DFT results

InCu3Ag2 (Cm), (010) surface plane, 9.1 Å thick film by N12 => density of states N(E) averaged over approximately EF ± 0.2 eV 0.387 states/eV per atom
Ti3Nb2C4 (C2/m) by DFT (r2SCAN) => density of states N(E) averaged over approximately EF ± 0.2 eV 0.335 states/eV per atom
SnAuMg2 (P4/mmm), (110) surface plane, 11.5 Å thick film by r2SCAN+rVV10 (remark: doubtful) => density of states N(E) averaged over approximately EF ± 0.2 eV 0.375 states/eV per atom
GaCoGe (P4/nmm), (001) surface plane, 10.9 Å thick film by DFT (LDA) => density of states N(E) averaged over approximately EF ± 0.2 eV 0.693 states/eV per atom, largest local magnetic moment (spin contribution) 0.392 μ_B
SnMn3 (P63/mmc), (10-10) surface plane, 4.6 Å thick film by DFT (r2SCAN) => density of states N(E) averaged over approximately EF ± 0.2 eV 0.482 states/eV per atom, electron spin polarization in an energy window around EF -2.49 %, largest local magnetic moment (spin contribution) 3.964 μ_B
PtAuSn4 (P4/mmm), (101) surface, 3.8 Å film by N12 (remark: doubtful) => density of states N(E) averaged over approximately EF ± 0.2 eV 0.656 states/eV per atom
Ir3VCa2 (P63/mmc), (10-10) surface plane, 9.5 Å thick film by r2SCAN+SOC => density of states N(E) averaged over approximately EF ± 0.2 eV 0.748 states/eV per atom
ordered W0.1Mo0.9 (P4/mmm), (110) surface plane, 6.6 Å thick film by r2SCAN+SOC (remark: doubtful) => density of states N(E) averaged over approximately EF ± 0.2 eV 0.757 states/eV per atom
Co5Mo (P-62m), (10-10) surface plane, 3.8 Å thick film by HSEsol => density of states N(E) averaged over approximately EF ± 0.2 eV 0.144 states/eV per atom, electron spin polarization in an energy window around EF -12.61 %, largest local magnetic moment (spin contribution) 2.357 μ_B
Al3NiY3Ge2 (P-62m), (10-10) surface plane, 11.9 Å thick film by DFT (PBEsol) => density of states N(E) averaged over approximately EF ± 0.2 eV 0.358 states/eV per atom
AuPdCa2, (010) film, approximately 9 Å thick, indexed in the ordered unit cell, with Pt on the outermost Au sites by DFT (PBEsol) => density of states N(E) averaged over approximately EF ± 0.2 eV 0.344 states/eV per atom
Ni3La3Ge2, (001) film, approximately 8 Å thick, indexed in the ordered unit cell, with Y on the outermost La sites by vdW-DF2 => density of states N(E) averaged over approximately EF ± 0.2 eV 1.069 states/eV per atom
AlPd2 (I4/mmm), (100) surface plane, 13.2 Å thick film by HISS (remark: doubtful) => density of states N(E) averaged over approximately EF ± 0.2 eV 0.336 states/eV per atom
In3Cu (P21/m), (110) surface plane, 3.5 Å thick film by DFT (PBEsol) => density of states N(E) averaged over approximately EF ± 0.2 eV 0.575 states/eV per atom
Al3Ti2, (100) film, ≈8-Å-thick layer, film plane {110} in the underlying cubic frame, outermost Al exchanged for Mg by HISS => density of states N(E) averaged over approximately EF ± 0.2 eV 0.656 states/eV per atom
CoRuCaSi2 (I-4m2), (100) surface plane, 10.0 Å thick film by HSEsol => density of states N(E) averaged over approximately EF ± 0.2 eV 0.373 states/eV per atom